Computed values

compound & symmetry & system & method & result \\
\hline
EuCr2As2 & Immm & Fe substituting for Cr, 1 in 16 & r2SCAN & substitution energy 0.28 eV \\
ordered Sc$_{2}$Te$_{0.5}$Se$_{2.5}$ & C2 & - & HSE06 & theoretical band gap 1.75 eV \\